HSE06 predicts that the (N$_\text{O}$ + Mg$_\text{Si}$) complex in low quartz (silica) (charge -1, spin 1, about C1 symmetry, nucleus: O with 2 Si at 1.60 to 1.62 Å, 2.69 Å from the atom with the most spin) has a p contribution to the site's PAW-sphere spin magnetisation of 0.029 electrons.